Computed values

DFT-r2SCAN run on tetragonal CaNiCuGa2 (space group I-4m2) (remark: metallic, and in good metals electrons carry most of the heat) finished: ratio of bulk modulus to shear modulus = 3.93, longitudinal sound velocity v_L = 4.31 km s⁻¹, sound velocity v_T (shear mode) = 1.88 km s⁻¹, mean sound velocity v_m = 2.12 km s⁻¹, θ_D = 245 K, minimum lattice thermal conductivity κ_min = 0.67 W/m-K
DFT-r2SCAN run on monoclinic Ca3NiZn3 (space group C2/m) (remark: metallic, and in good metals electrons carry most of the heat) finished: ratio of bulk modulus to shear modulus = 2.68, longitudinal sound velocity v_L = 4.01 km s⁻¹, sound velocity v_T (shear mode) = 2.00 km s⁻¹, mean sound velocity v_m = 2.24 km s⁻¹, θ_D = 235 K, minimum lattice thermal conductivity κ_min = 0.55 W/m-K
r2SCAN+rVV10 run on Ag2SnTe3 (space group Cc) finished: ratio of bulk modulus to shear modulus = 3.27, longitudinal sound velocity v_L = 3.04 km s⁻¹, sound velocity v_T (shear mode) = 1.42 km s⁻¹, mean sound velocity v_m = 1.59 km s⁻¹, θ_D = 148 K, minimum lattice thermal conductivity κ_min = 0.32 W/m-K
r2SCAN+rVV10 run on trigonal NiSe2 (space group P-3m1) (remark: metallic, and in good metals electrons carry most of the heat) finished: ratio of bulk modulus to shear modulus = 2.13, longitudinal sound velocity v_L = 3.88 km s⁻¹, sound velocity v_T (shear mode) = 2.09 km s⁻¹, mean sound velocity v_m = 2.33 km s⁻¹, θ_D = 264 K, minimum lattice thermal conductivity κ_min = 0.65 W/m-K; vs measured: NiSe2 (Pa-3): Debye temperature = 297 K (calorimetric, near 0 K, from T^3 law)
DFT-r2SCAN run on orthorhombic Sr2NiSi3 (space group Fmmm) (remark: metallic, and in good metals electrons carry most of the heat) finished: ratio of bulk modulus to shear modulus = 1.41, longitudinal sound velocity v_L = 5.85 km s⁻¹, sound velocity v_T (shear mode) = 3.53 km s⁻¹, mean sound velocity v_m = 3.90 km s⁻¹, θ_D = 413 K, minimum lattice thermal conductivity κ_min = 0.91 W/m-K
DFT-r2SCAN run on hexagonal HoCuGe (space group P6_3/mmc) (remark: metallic, and in good metals electrons carry most of the heat) finished: ratio of bulk modulus to shear modulus = 1.60, longitudinal sound velocity v_L = 4.52 km s⁻¹, sound velocity v_T (shear mode) = 2.64 km s⁻¹, mean sound velocity v_m = 2.93 km s⁻¹, θ_D = 328 K, minimum lattice thermal conductivity κ_min = 0.77 W/m-K
DFT-r2SCAN run on Sr2Pd3AgAs4 (space group P-4m2) (remark: metallic, and in good metals electrons carry most of the heat) finished: ratio of bulk modulus to shear modulus = 2.77, longitudinal sound velocity v_L = 4.25 km s⁻¹, sound velocity v_T (shear mode) = 2.10 km s⁻¹, mean sound velocity v_m = 2.36 km s⁻¹, θ_D = 256 K, minimum lattice thermal conductivity κ_min = 0.63 W/m-K
DFT-r2SCAN run on Ca4Al6O13 (space group I-43m) finished: ratio of bulk modulus to shear modulus = 2.86, longitudinal sound velocity v_L = 7.56 km s⁻¹, sound velocity v_T (shear mode) = 3.69 km s⁻¹, mean sound velocity v_m = 4.15 km s⁻¹, θ_D = 503 K, minimum lattice thermal conductivity κ_min = 1.4 W/m-K
r2SCAN+U run on SrMn(AsO4)2 (space group C2/m) finished: ratio of bulk modulus to shear modulus = 1.45, longitudinal sound velocity v_L = 5.55 km s⁻¹, sound velocity v_T (shear mode) = 3.32 km s⁻¹, mean sound velocity v_m = 3.68 km s⁻¹, θ_D = 464 K, minimum lattice thermal conductivity κ_min = 1.2 W/m-K
DFT-r2SCAN run on tetragonal LaCuGeF (space group P4/nmm) (remark: metallic, and in good metals electrons carry most of the heat) finished: ratio of bulk modulus to shear modulus = 1.98, longitudinal sound velocity v_L = 4.86 km s⁻¹, sound velocity v_T (shear mode) = 2.67 km s⁻¹, mean sound velocity v_m = 2.97 km s⁻¹, θ_D = 340 K, minimum lattice thermal conductivity κ_min = 0.84 W/m-K
r2SCAN+rVV10 run on C9H10HoN3O9 (space group P-1) finished: ratio of bulk modulus to shear modulus = 2.39, longitudinal sound velocity v_L = 4.24 km s⁻¹, sound velocity v_T (shear mode) = 2.20 km s⁻¹, mean sound velocity v_m = 2.46 km s⁻¹, θ_D = 343 K, minimum lattice thermal conductivity κ_min = 1.1 W/m-K
DFT-r2SCAN run on rhombohedral Y2AuAl6Ge4 (space group R-3m) (remark: metallic, and in good metals electrons carry most of the heat) finished: ratio of bulk modulus to shear modulus = 1.73, longitudinal sound velocity v_L = 5.41 km s⁻¹, sound velocity v_T (shear mode) = 3.09 km s⁻¹, mean sound velocity v_m = 3.44 km s⁻¹, θ_D = 376 K, minimum lattice thermal conductivity κ_min = 0.87 W/m-K